First-principles data

ZrNi₂P₂ [No. 139]
functional: DFT (r2SCAN)
room-temperature resistivity: 42.0 uOhm cm

BaFeAsO6 [P312]
functional: DFT (r2SCAN)
remark: not the ground state
ρ_calc: 4.987 g/cc
⟨dNN⟩: 1.927 Å
lattice constant a: 4.908 Å
c-axis length: 5.811 Å
avg. NN distance at the Fe site (6 neighbors): 1.849 Å

AcAg₂BS₄ [No. 23]
functional: hybrid DFT (HSE06)
remark: doubtful
ΔEf: -1.00 eV/atom

Ta₂InC [No. 194]
functional: DFT (r2SCAN)
lowest zone-center optical phonon frequency (negative if imaginary): 54.23 cm-1

Ba3La [P-6m2], on the lattice of Ba3Sr
functional: DFT (PBEsol)
room-temperature resistivity: 110.5 uOhm cm

CdAl₄Sb₄Se [No. 160]
functional: DFT (r2SCAN)
lowest zone-center optical phonon frequency (negative if imaginary): 32.76 cm-1

Ti₂Se [No. 194], fixed Hf₂Se cell
functional: hybrid DFT (HSE06)
remark: without LO-TO splitting
highest optical phonon frequency at Γ: 252 cm-1

Nb₂Ru [No. 164]
functional: RPA@r2SCAN
ΔEf: -0.26 eV/atom